Crystal  System  Method  Remark  Quadrupole coupling C_Q of ⁷¹Ga [MHz]
amorphous InGaZnO4 generated with a cooling rate of 270 K/ps  Ga atom (bonded to 4 O; 3.49 Å from the defect) at an O vacancy (charge +2; the missing O was bonded to 2 In and 2 Zn; nearest metals In at 2.4 Å, Zn at 2.4 Å, In at 2.4 Å, Zn at 2.5 Å and Zn at 3.2 Å)  LAK on r2SCAN geometries  such values missed their lab check; a learned potential made the glass  21.7